Computed values

r²SCAN+U run on Li₂O₉S₂V (space group I4cm) finished: DOS effective mass m_d* of the conduction band = 15 m_e, conduction-band effective DOS at 300 K = 1.5e+21 cm^-3, energy offset of the next same-spin conduction band = 0.00 eV, effective hole mass for density of states calculations = 35 m_e, N_V (300 K) = 5.3e+21 cm^-3, energy separation to the next valence band of the same spin = 1.05 eV
r²SCAN run on Li₅Pd₆Sc (space group Cmmm) finished: hyperbolic window width = 0.00 eV, mean ε2 over 800–2500 nm (interband only, no Drude term) = 25
r²SCAN run on Au₂Ga₈Pd (space group C2/m) finished: plasma frequency = 6.67 eV, root-mean-square Fermi velocity = 9.82 ×10⁵ m/s, product of resistivity and mean free path = 11.5 ×10⁻¹⁶ Ω m², min. plasma freq. = 5.98 eV, maximum plasma frequency = 7.05 eV, resistivity scaling figure of merit ρλ for the best axis = 10.5 ×10⁻¹⁶ Ω m²
r²SCAN run on Fe₅P₃Tm (space group Pnma) finished: total magnetization excluding 4f moments = 0.00 μB per formula unit
r²SCAN run on Au₂La₃ (space group I4/mmm) finished: ⟨V_Bader⟩(La) = 27.4 Å^3, ⟨V_Bader⟩(Au) = 32.5 Å^3
r²SCAN run on In₆Li₂Na (space group Immm) finished: In 5s contribution to N(E_F) in states per eV per In atom = 0.032, In 5p contribution to N(E_F) in states per eV per In atom = 0.32
r²SCAN run on SrPd4SbAs2 (space group P4/mmm) finished: bulk modulus = 104 GPa
r²SCAN run on Al₂O₄Sn (space group Ama2) finished: bulk modulus = 65 GPa
r²SCAN run on FeMoPt₆ (space group P4/mmm) finished: shear modulus of elasticity = 100 GPa, Young's modulus E = 267 GPa, Poisson's ratio (μ) = 0.33, crystal density = 18.3 g/cm3, bulk modulus of elasticity = 260 GPa, elastic anisotropy index Aᵁ = 0.44
r²SCAN run on F₂O₂PdRaSr (space group I4mm) finished: L* (CIELAB colour) = 42, a* coordinate in CIELAB color space = -1, yellowness (b*) = -9, CIE 1976 a,b chroma = 9
r²SCAN run on Ca2BN2H (space group Pnma) finished: b-axis hole mass m_h,b = 1.1 m_e, hole mass along the a-axis = 1.6 m_e, effective mass of holes in the c direction = 1.9 m_e
r²SCAN run on FeIr₆Ni₅ (space group Immm) finished: site-resolved magnetic moment (Fe) = 3.06 Bohr magnetons